Simulation summary

DFT (PBEsol) predicts that ordered CsI1.5Br0.5 (Cm) (remark: doubtful) has a reciprocal of the direction-averaged inverse hole effective mass of 0.578 m0.
AM05 predicts that the potassium palladium sulfide K2PdS2 (Cmc2_1) (remark: doubtful) has a reciprocal of the direction-averaged inverse hole effective mass of 1.564 m0.
DFT (r2SCAN) predicts that Cs2TeCl4I2 (I4/mmm) has a reciprocal of the direction-averaged inverse hole effective mass of 2.067 m0.
DFT (r2SCAN) predicts that In4SiCS2 (I-42m) has a reciprocal of the direction-averaged inverse hole effective mass of 0.686 m0, a Voigt–Reuss–Hill shear modulus of 31.86 GPa, a Young's modulus (Voigt–Reuss–Hill average) of 82.81 GPa, an In2CS–In2SiS mixing energy (P-4m2 endmembers as reference) of -1.679 meV per atom, a VRH Poisson's ratio of 0.300 and a polycrystalline longitudinal elastic wave velocity v_l of 4.760 km s⁻¹.
r2SCAN+rVV10 gives MgPSe3 (R-3) (remark: doubtful: differences from other cells or methods may come from unequal k-meshes, smearings or other settings) a reciprocal of the direction-averaged inverse hole effective mass of 0.834 m0.
HLE16 predicts that SrSc2SnO6 (R3) has a reciprocal of the direction-averaged inverse hole effective mass of 2.812 m0.
DFT (PBEsol) predicts that ordered Al0.75In0.25S (Pm) has a reciprocal of the direction-averaged inverse hole effective mass of 0.616 m0, a Voigt–Reuss–Hill shear modulus of 20.41 GPa, a Young's modulus (Voigt–Reuss–Hill average) of 48.90 GPa, a largest normal-mode wavenumber at the simulation cell's Brillouin-zone center of 468.9 cm-1, a VRH Poisson's ratio of 0.198 and a polycrystalline longitudinal elastic wave velocity v_l of 4.115 km s⁻¹.
DFT (r2SCAN) predicts that a two-dimensional crystal of ordered Sn0.5Ge0.5S0.5Te0.5 (Pm) (2 layers thick) has a reciprocal of the direction-averaged inverse hole effective mass of 0.214 m0.
LDA (VWN) predicts that ordered Mg0.25Cd0.75Te0.5Se0.5 (Cmm2) has a reciprocal of the direction-averaged inverse hole effective mass of 0.189 m0.
BLYP+D3 predicts that the lanthanum copper indium oxide LaCu2InO4 (P-3m1) has a reciprocal of the direction-averaged inverse hole effective mass of 1.899 m0.
WC predicts that YTaN2O (Pmc2_1) has a reciprocal of the direction-averaged inverse hole effective mass of 0.899 m0.
DFT (r2SCAN) gives Ag2HgGeSSe3 (Cm) (remark: doubtful: the gap is so narrow that the bands may be inverted) a reciprocal of the direction-averaged inverse hole effective mass of 0.236 m0.
GFN1-xTB (tight binding) gives the copper silver cadmium iodide CuAgCdI4 (C2) a reciprocal of the direction-averaged inverse hole effective mass of 0.841 m0 and an Ag2CdI4–Cu2CdI4 mixing energy (I-42m endmembers as reference) of -7.599 meV per atom.
HISS gives ordered Cd0.8Hg0.2S0.6Te0.4 (Cm) (remark: doubtful) a reciprocal of the direction-averaged inverse hole effective mass of 0.303 m0.
optB88-vdW gives a two-dimensional crystal of Y2CI2 (P-3m1) (1L) a reciprocal of the direction-averaged inverse hole effective mass of 0.348 m0.
HSE12 gives InRhF6 (C2/m) (remark: doubtful) a reciprocal of the direction-averaged inverse hole effective mass of 7.705 m0.
r2SCAN+rVV10 gives B4PAs2Sb (R3m) a reciprocal of the direction-averaged inverse hole effective mass of 0.267 m0.
DFT (PBEsol) gives YGaN2 (P3m1) (remark: doubtful) a reciprocal of the direction-averaged inverse hole effective mass of 1.654 m0.
DFT (r2SCAN) gives CaSiN2 (I-42d) a reciprocal of the direction-averaged inverse hole effective mass of 1.318 m0.
rVV10 predicts that a two-dimensional crystal of tin zirconium fluoride Sn2ZrF8 (C2/m) (2 layers thick) (remark: doubtful) has a reciprocal of the direction-averaged inverse hole effective mass of 1.964 m0.
DFT (r2SCAN) gives LiLuSTe (P3m1) a reciprocal of the direction-averaged inverse hole effective mass of 0.365 m0.
PBEsol+D3 predicts that ordered BaN3Br0.5Cl0.5 (Pm) (remark: doubtful) has a reciprocal of the direction-averaged inverse hole effective mass of 6.628 m0.
LAK predicts that Pb3S2Te (C2/c) has a reciprocal of the direction-averaged inverse hole effective mass of 0.168 m0.
SCAN+rVV10 gives LuTeH (P-6m2) a reciprocal of the direction-averaged inverse hole effective mass of 0.182 m0.
DFT (r2SCAN) gives RaAg2SiSe4 (I222) a reciprocal of the direction-averaged inverse hole effective mass of 0.390 m0.
r2SCAN+D3(BJ) predicts that a sheet of BiSBr (P21/m) (3 layers) has a reciprocal of the direction-averaged inverse hole effective mass of 1.427 m0.
r2SCAN+D3(BJ) gives a two-dimensional crystal of SnSSe (C2/c) (3 layers thick) a reciprocal of the direction-averaged inverse hole effective mass of 0.586 m0.
r2SCAN+rVV10 gives Mg3Sn5O8 (P4mm) a reciprocal of the direction-averaged inverse hole effective mass of 1.487 m0.
AM05 gives Li2PbGeS2Se2 (P2) a reciprocal of the direction-averaged inverse hole effective mass of 0.564 m0.
DFT-LDA gives MgBeHg4S6 (Cm) a reciprocal of the direction-averaged inverse hole effective mass of 0.259 m0.
rVV10 gives BiNO4 (Aem2) a reciprocal of the direction-averaged inverse hole effective mass of 4.250 m0, a Voigt–Reuss–Hill shear modulus of 20.01 GPa, a Young's modulus (Voigt–Reuss–Hill average) of 51.18 GPa and a VRH Poisson's ratio of 0.279.
DFT (PBEsol) gives CsPbInBrCl5 (P1) (remark: doubtful) a reciprocal of the direction-averaged inverse hole effective mass of 6.695 m0.